r²SCAN+rVV10 gives an inhibitor layer of (dimethylamino)trimethylsilane (bound by SiMe3(NMe2) + H* → SiC3H9* + C2H7N) on a-Si2N2O with mixed termination (1.7 NH2 + 3.4 OH + 3.4 NH per nm²) (A = 1.18 nm², θ = 0.8 molecules nm⁻²) (remark: one patch of a glass that a learned potential made; the slab has a lower form) an energy of the highest occupied electronic state of the slab with respect to the vacuum level of -5.29 eV and a conduction band minimum of the slab relative to vacuum of -0.87 eV.
r²SCAN+rVV10 predicts that the etch step (*N)2(*NH)SiF + HCl(g) → (*N)2SiClF···*NH2 (HCl adding across the Si-N back bond (to *NH)) on β-Si3N4(0001) with 6.0 OH and 6.0 NH per nm² (1.50 nm² cell) (remark: one edge is a state of the slab's back; the surface is metastable, as it has a lower form) has a vacuum-aligned HOMO level of the starting slab of -6.56 eV and a vacuum-aligned LUMO level of the starting slab of -1.94 eV.
r²SCAN+rVV10 predicts that the etch step (*Si)SiCl3 + H2O(g) → *SiH + SiCl3(OH)(g) (H2O breaking the last Si-Si back bond) on H-terminated Si(111) (one H per surface Si atom) (simulation cell of 1.15 nm²) (remark: its k-points omit Γ, so the gap may be too wide) has a vacuum-aligned HOMO level of the starting slab of -5.36 eV, a vacuum-aligned LUMO level of the starting slab of -3.93 eV and a top of the slab's occupied states relative to vacuum at the end of the step, with any evolved gas removed of -5.05 eV.
r²SCAN+rVV10 gives a neutral N atom on Si's site in H-terminated 4H-SiC(0001) (in-plane supercell area of 0.98 nm²) (remark: its k-points omit Γ, so the gap may be too wide) a highest occupied level of the slab (with N in the top atomic layer, without that site's H, relative to vacuum) of -5.41 eV and a lowest unoccupied level of the slab (with N in the top atomic layer, without that site's H, relative to vacuum) of -3.16 eV.
r²SCAN+rVV10 predicts that the etch step (*O)2SnF2 + H2O(g) → (*O)SnF2(OH) + *OH (H2O breaking the Sn-O back bond; once the site has reacted with 1 HF; Sn in place of the reacting Si atom; the site also has a dative bond to *OH) on low-cristobalite SiO2(101) carrying 4.9 single silanol (≡Si–OH) sites per nm² (simulation cell of 1.63 nm²) has a vacuum-aligned HOMO level of the starting slab of -8.36 eV, a vacuum-aligned LUMO level of the starting slab of -3.53 eV and an out-of-plane dipole change per cell with the reaction products still adsorbed (relative to the surface before reaction, positive outwards) of 0.26 e Å.
r²SCAN+rVV10 gives a full inhibitor layer of butanethiol (bound by BuSH + OH* → C4H9S* + H2O) on hydroxylated w-ZnO(0001) with 5.6 bridging OH nm⁻² (A = 1.44 nm², θ = 5.5 molecules nm⁻²) an energy of the highest occupied electronic state of the slab with respect to the vacuum level of -5.04 eV and a conduction band minimum of the slab relative to vacuum of -3.34 eV.
r²SCAN+rVV10 predicts that HCl-exposed a-HfO2 (initially 6.7 OH/nm²), HCl uptake 3.3 nm⁻² (surface area of 1.20 nm² per cell) (remark: a rebuilt layer, which a real surface needn't reach; one patch of a glass that a learned potential made) has a valence band edge of the slab, referenced to the vacuum level of -6.71 eV and a conduction band minimum of the slab relative to vacuum of -2.31 eV.
HSE06//r²SCAN+rVV10 predicts that HBr-modified α-Al2O3(0001) (0.7 molecules/nm² adsorbed on the bare surface) (surface area of 1.37 nm² per cell) has a valence band edge of the slab, referenced to the vacuum level of -7.52 eV and a conduction band minimum of the slab relative to vacuum of -1.84 eV.
HSE06//r²SCAN+rVV10 predicts that bare anatase TiO2(101) (1.16 nm² cell) has a valence band edge of the slab, referenced to the vacuum level of -8.47 eV and a conduction band minimum of the slab relative to vacuum of -4.59 eV.
r²SCAN+rVV10 predicts that the reaction O-H* + HfCl4 → O-HfCl3* + HCl (first ligand exchange) on hydroxylated monoclinic ZrO2(-111), with 2.3 terminal OH, 2.3 bridging OH and 2.3 H2O per nm² (1.33 nm² cell) has a vacuum-referenced highest occupied level of the unreacted slab of -6.65 eV, an E_LUMO − E_vac of the slab before reaction of -2.17 eV and a Δμ⊥ per cell (TS minus unreacted surface, positive toward vacuum) of -0.61 e Å.
r²SCAN+rVV10 gives the etch step (*Ge)2(*GeH)GeH + MeOH(g) → (*Ge)2(*GeH)Ge(OCH3) + H2(g) (MeOH replacing H) on Ge(100)-(2×1), with one H on each dimer atom (1.28 nm² cell) (remark: its k-points omit Γ, so the gap may be too wide) a vacuum-aligned HOMO level of the starting slab of -4.92 eV, a vacuum-aligned LUMO level of the starting slab of -3.54 eV and a top of the slab's occupied states relative to vacuum at the end of the step, with any evolved gas removed of -5.00 eV.
r²SCAN+rVV10 predicts that the etch step (*C)2SiF2 + HF(g) → (*C)SiF3 + *CH (HF breaking the Si-C back bond; once the site has reacted with 1 HF) on 4H-SiC(0001) slab whose top-layer Si atoms are each capped with a single H (simulation cell of 0.98 nm²) (remark: on the hexagonally stacked one of this polytype's two terraces) has a vacuum-aligned HOMO level of the starting slab of -6.38 eV, a vacuum-aligned LUMO level of the starting slab of -3.60 eV and a Δμ⊥ per cell (initial surface → TS, outward positive) of -0.06 e Å.
r²SCAN+rVV10 gives the etch step (*Ge)(*GeF)(*Si)SiF + F2(g) → (*Ge)(*GeF)SiF2 + *SiF (F2 breaking the Si-Si back bond) on Si0.5Ge0.5(100)-(2×1), with one F on each dimer atom (at the Si that starts bonded to F at 1.59, Si at 2.35, Ge at 2.39 and Ge at 2.47 Å, whose 2.35 Å bond breaks, 1.22 nm² cell) (remark: its k-points omit Γ, so the gap may be too wide; one random arrangement of the alloy) a vacuum-aligned HOMO level of the starting slab of -7.05 eV, a vacuum-aligned LUMO level of the starting slab of -5.64 eV, a top of the slab's occupied states relative to vacuum at the end of the step, with any evolved gas removed of -7.09 eV and an E_LUMO − E_vac of the slab (after the step, any gaseous product desorbed) of -5.47 eV.
HSE06-D3(BJ)//r²SCAN+rVV10 predicts that AlN(0001) with θ(NH2) = 0.75 and θ(NH3) = 0.25 per top-layer Al atom (A = 1.00 nm² per cell) (remark: one edge is a state of the slab's back; the polar slab has an unscreened field) has an energy of the highest occupied electronic state of the slab with respect to the vacuum level of -5.87 eV and a conduction band minimum of the slab relative to vacuum of -2.41 eV.
r²SCAN+rVV10 gives the etch step *Ga + *OH + HI(g) → *Ga-I + H2O(g) (HI turning OH into H2O) on GaN(10-10) surface with one OH on every surface Ga atom and one H on every surface N atom (simulation cell of 0.99 nm²) a vacuum-aligned HOMO level of the starting slab of -6.52 eV, a vacuum-aligned LUMO level of the starting slab of -3.64 eV, a top of the slab's occupied states relative to vacuum at the end of the step, with any evolved gas removed of -6.75 eV and an E_LUMO − E_vac of the slab (after the step, any gaseous product desorbed) of -3.86 eV.
HSE06-D3(BJ)//r²SCAN+rVV10 predicts that bare NiO(100) (1.38 nm² cell) has a valence band edge of the slab, referenced to the vacuum level of -5.58 eV and a conduction band minimum of the slab relative to vacuum of -1.87 eV.